[r2SCAN+rVV10] rock-salt americium monoantimonide(111) surface, terminated by half a layer of Am, with Sb beneath: work function = 2.52 eV
[DFT (r2SCAN)] LaZn₂AlGe(112) surface (space group P4/nmm), ZnGe-terminated, with La₂Zn₂Al₂ beneath: work function = 3.98 eV